Computed values

Calculations on BeCrO4 (I-4) with r2SCAN meta-GGA yield a dimensionless Fröhlich parameter α (holes) of 3.80, a mean longitudinal optical phonon energy ħω_LO of 107 meV, a high-frequency dielectric constant ε∞ used in the polaron model of 3.12 and a static dielectric constant used in the polaron calculation of 5.7.
With r2SCAN+rVV10, we obtain for Rb3BP2 (C2/c) a dimensionless Fröhlich parameter α (holes) of 5.03, a hole Fröhlich polaron binding energy E_pol of 117.0 meV, a mean longitudinal optical phonon energy ħω_LO of 22 meV and a static dielectric constant used in the polaron calculation of 7.8.